Simulation summary

* Cd4FeOSe4 in I-4, neutral H interstitial, 30-atom cell: MS-B86bl near-Fermi-level density of states (DOS, window half-width ≈ 0.4 eV) 0.183 states/eV per atom, spin polarization near the Fermi level -90.61 %, total spin magnetic moment of the cell 11.08 μ_B, largest single-site spin moment (m_max) 3.271 μ_B
* CaRu₂BGe₂ in P4/mmm, neutral calcium antisite on the ruthenium site (Ca_Ru), 24-atom cell: BEEF-vdW near-Fermi-level density of states (DOS, window half-width ≈ 0.4 eV) 0.328 states/eV per atom
* YRhPt in C2/m: DFT-HSE06 near-Fermi-level density of states (DOS, window half-width ≈ 0.4 eV) 0.601 states/eV per atom
* TiMoSe₄ in Cm: HSE06+D3(BJ) near-Fermi-level density of states (DOS, window half-width ≈ 0.4 eV) 0.365 states/eV per atom
* ScHf₂Zn₉ in C2/m: DFT-PBEsol near-Fermi-level density of states (DOS, window half-width ≈ 0.4 eV) 0.633 states/eV per atom
* ZrTaIr6 in P4/mmm: DFT-PBEsol near-Fermi-level density of states (DOS, window half-width ≈ 0.4 eV) 0.556 states/eV per atom
* Ag2CoSn3Se8 in R-3m, neutral Se vacancy (next to 1 Ag and 3 Sn), 28-atom cell: DFT-r2SCAN near-Fermi-level density of states (DOS, window half-width ≈ 0.4 eV) 0.231 states/eV per atom, spin polarization near the Fermi level 51.63 %, total spin magnetic moment of the cell 1.866 μ_B, largest single-site spin moment (m_max) 1.367 μ_B
* IrInO₄ in P2₁/c, nitrogen atom occupying an oxygen lattice site (N_O) (next to 2 In and 1 Ir), 1 in 16: r²SCAN+rVV10 near-Fermi-level density of states (DOS, window half-width ≈ 0.4 eV) 0.488 states/eV per atom
* RhPtGa4 in P4/mmm: DFT-r2SCAN near-Fermi-level density of states (DOS, window half-width ≈ 0.4 eV) 0.425 states/eV per atom
* Ta₆Mo₅Co in Immm: WC near-Fermi-level density of states (DOS, window half-width ≈ 0.4 eV) 0.648 states/eV per atom
* Y₃GeTe₂ in C2/m, lutetium atom occupying an yttrium lattice site (Lu_Y) (site 2 of 2), 1 in 18: DFT-r2SCAN near-Fermi-level density of states (DOS, window half-width ≈ 0.4 eV) 0.321 states/eV per atom
* Ti₃Sn in Pm3̄m, lead atom occupying a tin lattice site (Pb_Sn), 1 in 8: DFT (LDA) near-Fermi-level density of states (DOS, window half-width ≈ 0.4 eV) 1.548 states/eV per atom
* IrPd₃Zn₄ in P4/mmm: SCAN near-Fermi-level density of states (DOS, window half-width ≈ 0.4 eV) 0.278 states/eV per atom
* Ti₃VMn₄ in P4/mmm, neutral vanadium antisite on the manganese site (8-fold site), 32-atom cell: DFT (LDA) near-Fermi-level density of states (DOS, window half-width ≈ 0.4 eV) 1.075 states/eV per atom, total spin magnetic moment of the cell 0.001 μ_B, largest single-site spin moment (m_max) 0.002 μ_B
* TlCoF₆ in R3̄, scandium atom occupying a cobalt lattice site (Sc_Co), 1 in 4: DFT-r2SCAN (remark: doubtful: the cells may differ in a second way, such as a distortion that only some of them made, so their differences needn't come from the stated change) near-Fermi-level density of states (DOS, window half-width ≈ 0.4 eV) 0.038 states/eV per atom, spin polarization near the Fermi level -99.63 %
* Ga2Al3N4P in I-4m2, As substituting for N (next to 4 Al), 12.5% As: DFT-PBEsol near-Fermi-level density of states (DOS, window half-width ≈ 0.4 eV) 0.062 states/eV per atom